Within rVV10, a sheet of Zr2VTe6 [C2/m] (1 layer) is found to have a cleavage energy of 0.45 J/m².

A nanosheet of orthorhombic scandium oxide bromide [Pmmn, No. 59] (2L) was studied in r²SCAN+D3(BJ), where its cleavage energy equals 0.24 J/m².

A sheet of La2SeF2Cl2 [R-3m] (2 layers) was studied in rVV10, where its cleavage energy equals 0.28 J/m².

A sheet of Zr2S3Se [Pmn21] (2 layers) was studied in rVV10, where its cleavage energy equals 0.37 J/m².

Within HSE06+D3, a nanosheet of monoclinic copper aluminium ditelluride [Pm, No. 6] (layer count 1) (remark: doubtful) is found to have a cleavage energy of 0.23 J/m².

A sheet of AuI [C2/m] (2 layers) was studied in rVV10, where its cleavage energy equals 0.28 J/m².

Within HSE06+D3, a nanosheet of hexagonal ordered InSe₀.₅S₀.₅ [P6₃mc, No. 186] (4L) is found to have a cleavage energy of 0.19 J/m².

Within vdW-DF2, a nanosheet of monoclinic BiSbS₃ [C2/m, No. 12] (2L) is found to have a cleavage energy of 0.22 J/m².

Within rVV10, a nanosheet of monoclinic ScSbSe₂Te [Cm, No. 8] (3L) is found to have a cleavage energy of 0.41 J/m².

A nanosheet of monoclinic SbSeO [C2, No. 5] (3L) was studied in rVV10, where its cleavage energy equals 0.54 J/m².

A sheet of Bi2Sb2STe5 [Cm] (1 layer) was studied in r²SCAN+D3(BJ), where its cleavage energy equals 0.31 J/m².

Within PET-MAD-S 1.6+D3(BJ) (machine-learned potential), a nanosheet of orthorhombic ScPoBr [Pmmn, No. 59] (2L) is found to have a cleavage energy of 0.25 J/m².